First-principles data

Task: estimate the r2SCAN result for Sb substituting for P (4-fold site) in BaYMn4P4 (space group P4/mmm) (1 in 16).
Answer: lattice constant a 3.777 Å, c lattice constant 11.93 Å, mean dopant–neighbour distance over the 4 closest atoms 2.562 Å and change in average atomic volume 2.092 %

Q: What does r2SCAN give for Pd substituting for Pt in Co7Pt (space group Fm-3m) (1 in 4)?
A: The lattice constant a is 7.175 Å, the mean dopant–neighbour distance over the 12 closest atoms is 2.535 Å and the change in average atomic volume is -0.247 %.

Q: What does r2SCAN give for Sn$_{3}$Sb$_{2}$Se$_{6}$ (space group P$\bar{3}$1m)?
A: The lattice constant a is 7.078 Å and the c lattice constant is 7.346 Å.

Q: What does r2SCAN give for C substituting for N (next to 2 Ga and 4 Sc) in Sc2InGaN4 (space group Pmmm) (1 in 16)?
A: The lattice constant a is 3.164 Å, the b lattice parameter is 4.535 Å, the c lattice constant is 6.349 Å, the mean dopant–neighbour distance over the 6 closest atoms is 2.211 Å and the change in average atomic volume is 1.155 %.